DFT results

RhNi4 (space group I4/m) / DFT (PBEsol) / density of states within about 0.2 eV of the Fermi level 1.402 states/eV per atom / spin polarisation near the Fermi level -51.17 % / largest spin moment on one atom 0.729 μB
tetragonal WCoSr₂O₆(100) (space group I4/m, #87), 5.5-Å-thick slab / DFT (PBEsol) (remark: not the ground state) / electron affinity 3.9 eV